{"formula": "Ge dangling bond (backed by two Ge and one Si) with added OH near the interface of SiO2 on relaxed Si0.25Ge0.75(001)", "case": "Si0.25Ge0.75 side of interface 2, d = 0.5 Å", "xc": "DFT-r2SCAN", "remark": "one site in one model; a metastable level in HSE06; a lower structure may be missing; the passivant doesn't stay bonded at the defect; the defect moves or rebonds away from this site; its rebonding leaves an atom further out short of a bond; its depth differs with its charge; the same calculation in HSE06 missed its lab check", "transition level above valence band of Si0.25Ge0.75 (-1/-2) [eV]": 0.44}